DFT (r2SCAN) run on cubic Si (silicon) [Fd-3m], Lomer edge dislocation with an V interstitial, Burgers vector 1/2⟨110⟩, line along ⟨110⟩, glide plane (001), core structure: 5/7 ring, one defect per 15.4 Å of line (remark: the crystal between the cell's cores is strongly sheared) finished: shortest interatomic distance from V in the bulk crystal (charge state +1) = 2.47 Å, Lowdin charge of V, bulk defect in charge state +1 = 0.61 e, Hirshfeld μ(V), bulk site, charge state +1 = 2.41 Bohr magnetons
DFT-PBEsol run on W [Im-3m], V on W's site at the ⟨100⟩ edge dislocation, Burgers vector ⟨100⟩, line along ⟨011⟩, glide plane (011), one defect per 8.9 Å of line finished: distance between V and its closest neighboring atom at the core = 2.49 Å, Löwdin Q(V), core site = 0.26 e, distance of the lowest-energy site from the dislocation core centre = 1.7 Å, excess Voronoi cell volume at its preferred segregation site in the solute-free core = -5.7 %